First-principles data

Crystal & Space group & System & Method & Theoretical largest spacing between adjacent energy levels near the Fermi level [eV] & Theoretical energy of the lowest unoccupied state relative to the highest occupied state [eV] & measured \\
\hline
tetragonal BiOI & P4/nmm & Pb substituting for Bi, 1 in 8 & LDA & 1.560 & 0.000 & undoped BiOI (tetragonal, P4/nmm): band gap 1.7 eV \\